DFT results

- Sn3Pb3S2Se4 (C2): r²SCAN shortest distance from S to its first shell of neighbours 2.736 Å, longest distance from S to its first shell of neighbours 3.231 Å
- Cu2HgTiSSe3 (Cm): r²SCAN shortest distance from S to its first shell of neighbours 2.265 Å, longest distance from S to its first shell of neighbours 2.604 Å
- LiGaSeS (I212121): r²SCAN (remark: doubtful: two programs disagree under PBEsol) shortest distance from S to its first shell of neighbours 2.296 Å
- CdHgS2 (C2), +2.4% (010) biaxial strain, out-of-plane dimension fixed: r²SCAN (remark: doubtful: two programs disagree under PBEsol) shortest distance from S to its first shell of neighbours 2.402 Å